| Formula | Symmetry | Theory | Result |
|---|---|---|---|
| SrZnB2O5 | Ima2 | PBE | calculated bandgap energy 3.51 eV |
| RuAsTe | No. 14 | r²SCAN | bulk elastic modulus 131 GPa |